Computed values

orthorhombic Cs2Se5 (space group P212121, orthorhombic), non-spin-polarized / r2SCAN+rVV10 / ρ_calc 4.38 g/cc / cohesive energy (E_coh) 2.87 eV atom⁻¹
cubic Rb3SbTe4 (space group I-43m, cubic) / DFT (r2SCAN) / ρ_calc 4.25 g/cc / decomposition energy (negative if stable) 20 meV per atom / cohesive energy (E_coh) 2.56 eV atom⁻¹
orthorhombic KAgBr3 (space group Pnma, orthorhombic) / DFT (r2SCAN) / ρ_calc 4.21 g/cc / decomposition energy (negative if stable) -33 meV per atom / cohesive energy (E_coh) 2.57 eV atom⁻¹ / D(EF) 0.22 per eV per atom
orthorhombic rubidium trichloromanganate (RbMnCl3) (space group Pnma, orthorhombic) / r2SCAN+U+rVV10 / ρ_calc 3.22 g/cc / decomposition energy (negative if stable) -11 meV per atom; vs experiment: RbMnCl3 (hexagonal, hexagonal BaTiO3 type, P63/mmc): density = 3.09 g/cm³ (pycnometry)